Calculated properties

Crystal; Space group; Case; Functional; Remark; Result
bare rutile TiO2(110); -; ordered monolayer of the carboxylic acid C13H10O2 (R-COOH → RCOO* + H*, R = biphenyl-4-yl, H* on a surface anion); r2SCAN+rVV10 on rev-vdW-DF2 geometries; "not checked against measurements; sensitive to the slab's thickness; a small difference, which magnifies errors; at one density or more, not every molecule is bonded to the surface; at one density or more, protons moved, so the layer isn't quite the equation's product"; reaction energy per additional molecule as coverage goes from 3.49 to 5.23 nm⁻² (negative if favourable) -1.9 eV
m-zirconium oxide; -; point defect Pt_{Zr}, charge +2, spin 1, about C1 symmetry, nucleus: Pt with 6 O at 1.93 to 1.98 Å, part of the defect, 1.96 Å from the atom with the most spin; DD-PBE0 on HSE06 geometries; a lower, rearranged state exists; N↑ − N↓ in the atom's Voronoi cell 0.556 electrons
wurtzite AlN; P63mc; B on Al's site next to interstitial H, net spin 0 μB at charge +1 and 1 μB at charge 0; HISS; "one charge is never the lowest (negative U); this method missed its lab check"; "(+1/0) charge transition level above the VBM 4.92 eV; (+1/0) charge transition level below the CBM 1.70 eV"
the gas-phase dissociative ionization e⁻ + GeMe2(iPr) → GeMe(iPr) + CH3⁺ + 2 e⁻; -; -; CCSD(T)//ωB97X-D3(BJ); not checked against measurements; 0 K thermochemical limit for the reaction 11.91 eV